First-principles data

* GaAl3P4 (space group No. 215), Mn-for-Ga substitution, ordered alloy: r²SCAN manganese Bader net charge at a total defect charge of +1 0.99 e, manganese Bader net charge at a total defect charge of 0 1.02 e, manganese Bader net charge at a total defect charge of -1 1.01 e